Computed values

Task: estimate the revPBE result for Ba2NbO6Sc in P4/mmm, #123 (remark: doubtful: it includes the strain energy of another functional's geometry).
Answer: formation energy -2.9 eV per atom

Q: What does PBEsol give for As2Ga4N3Sb3 in Cm, #8?
A: The formation energy is 0.1 eV per atom.

Q: What does GLLB-SC give for Ge3O8Si in P2, #3 ((001) biaxial strain, ε_∥ = +1%, ε_⊥ = 0)?
A: The mean electron effective mass is 0.30 electron masses.

Task: estimate the r2SCAN result for P4Si2Sr3 in C2/c, #15 (lattice parameters set to Sr3Si2As4 values) (remark: without LO-TO splitting).
Answer: highest zone-center phonon frequency 474 cm⁻¹

Task: estimate the r2SCAN result for C2SiW in Cm, #8 (-0.5% [100] uniaxial strain).
Answer: volume 12 Å³ per atom

Q: What does PBE give for BaTiO3 (barium metatitanate) in C2221, #20 (+1.6% (001) biaxial strain)?
A: The mean electron effective mass is 0.72 electron masses.
Experimentally, unstrained BaTiO3 (P4mm) has an electron mass of 6.5 m_e.

Task: estimate the PBEsol result for α-C2SiTi3 (+1.6% (0001) biaxial strain).
Answer: lattice constant a 3.092 Å, lattice constant c 17.43 Å, density 4.505 g/cm³, mean distance to the nearest neighbour 2.205 Å, shortest distance from Ti to its first shell of neighbours 2.089 Å and longest distance from Ti to its first shell of neighbours 2.186 Å
Experimentally, unstrained C2SiTi3 (P63/mmc) has a = 3.07, c = 17.67 Å and a density of 4520 kg/m³.

Task: estimate the PBEsol result for CuCrO2 (copper(I) chromite) in C2/m, #12.
Answer: net magnetic moment 0.0 μB per atom

Q: What does PBEsol give for AlInN2 in P3m1, #156?
A: The elastic constant C33 is 333.1 GPa, the elastic constant C44 is 62.37 GPa, the Poisson's ratio (Hill average) is 0.297, the Vickers hardness (empirical estimate) is 11.48 GPa, the longitudinal speed of sound in a polycrystal is 6.947 km/s and the transverse speed of sound in a polycrystal is 3.731 km/s.

Task: estimate the r2SCAN+rVV10 result for O6Pb3Te in Cmcm, #63.
Answer: density 7.028 g/cm³, mean distance to the nearest neighbour 2.049 Å, lattice constant a 10.94 Å, lattice constant b 12.25 Å, lattice constant c 5.958 Å and mean distance from the Te site to its 4 nearest neighbours 1.822 Å

Q: What does PBE+U give for CoO4SbZn in P4322, #95?
A: The largest spin moment on one atom is 2.660 μB.

Q: What does SevenNet-l3i5 (machine-learned potential) give for SiGe in P63/mmc?
A: The bulk modulus is 76 GPa.

Q: What does LDA give for ZnSnO3 (zinc tin trioxide) in R32, #155 (+2.4% (0001) biaxial strain)?
A: The calculated band gap is 0.7 eV.
When ZnSnO3 (phase not stated) is measured, the band gap is 3.5 eV (1e+20 carriers per cm³).

Q: What does WC give for CoNi2Al3 in P4/mmm (+2% biaxial strain in the (001) plane)?
A: The net magnetic moment is 0.1 μB per atom.

Task: estimate the MACE-MPA-0 (machine-learned potential) result for CaMgPt6O8 in Pm-3 (+2% biaxial strain in the (110) plane).
Answer: energy relative to the unstrained cell 6.234 meV/atom and mean in-plane stress, positive in tension 4.255 GPa

Task: estimate the PBE+rVV10L result for BaCuO3Sr in Imm2, #44.
Answer: density of states within about 0.2 eV of the Fermi level 0.116 states/eV per atom

Task: estimate the PET-MAD-S 1.6 (machine-learned potential) result for SbCoS3 in P4mm (at 2.5 GPa).
Answer: volume 19 Å³ per atom

Q: What does r2SCAN give for As2BIn3P2 in R3m, #160?
A: The bulk modulus is 70 GPa.

Q: What does PBEsol give for Hg3S4Zn in Cm, #8?
A: The density is 6.920 g/cm³, the mean distance to the nearest neighbour is 2.437 Å, the lattice constant a is 15.08 Å, the lattice constant b is 4.054 Å, the lattice constant c is 7.045 Å and the β of the conventional cell is 117.6 °.

Q: What does rev-vdW-DF2 give for AuBi4Co in C2/m, #12?
A: The volume is 25 Å³ per atom.

Task: estimate the B3LYP result for Ba3HfO9Sn2 in Cmmm, #65.
Answer: calculated band gap 4.2 eV

Task: estimate the PBEsol result for an isolated sheet of S4SnTa (lattice parameters set to TaSnSe4 values).
Answer: density of states within about 0.2 eV of the Fermi level 0.408 states/eV per atom

Q: What does r2SCAN give for Sn2Ge3Si7 in Cm (+1.5% uniaxial strain along [001])?
A: The longest distance from Si to its first shell of neighbours is 2.538 Å and the mean transverse strain is -0.241 %.

Task: estimate the PBEsol result for Mg4SnSiO8 in P3m1.
Answer: mean electron effective mass 0.41 electron masses

Task: estimate the AM05 result for Al3CNi9 in P4/mmm, #123 (under 3 GPa pressure).
Answer: density of states within about 0.4 eV of the Fermi level 0.636 states/eV per atom

Task: estimate the HSE06@PBE result for an isolated sheet of S3SeZr2.
Answer: electron affinity 4.8 eV

Q: What does PBE give for Al3InN4 in Amm2, #38 (Ima2 ordered phase)?
A: The energy relative to the P-43m order is 22.43 meV/atom.

Task: estimate the LDA result for Co2NiSi6 in Immm, #71.
Answer: volume 12 Å³ per atom

Q: What does SevenNet-0 (machine-learned potential) give for AgAu2Sn3 in R-3c, #167?
A: The elastic constant C44 is 13.17 GPa.

Q: What does PBEsol give for AsGa4P2Sb in Cm, #8?
A: The lowest optical phonon at the zone centre (negative if imaginary) is 50.04 cm⁻¹.

Task: estimate the PBE result for BiMg3 in Pm-3m, #221.
Answer: volume 24 Å³ per atom

Q: What does GFN1-xTB (tight binding) give for C (carbon) in Fmmm, #69 (-1% [100] uniaxial strain)?
A: The energy relative to the unstrained cell is 2.888 meV/atom and the uniaxial stress, positive in tension is -10.87 GPa.